First-principles data

formula & space group & system & theory & electron affinity [eV] \\
\hline
Ba6ZrS8 & Fm-3m & (210) surface, ending in S over 2 Ba (out of Ba4S2) and S, from the bulk band edges & HSE06 & 1.60 \\